{"formula": "tetragonal Al₃AsSb₂", "sg": "P-4m2", "case": "+2.25% axial strain in the [001] direction", "xc": "TPSS", "calculated min. direct gap [eV]": 0.859}
{"formula": "orthorhombic Nb₂Ti₂CN₃", "sg": "Cmmm", "case": "-2.25% axial strain in the [001] direction", "xc": "TPSS", "electronic density of states near the Fermi level (within about 0.2 eV) [states/eV per atom]": 0.407, "ΔE vs. the undeformed cell [meV atom⁻¹]": 6.216, "uniaxial stress (tension positive) [GPa]": -8.004}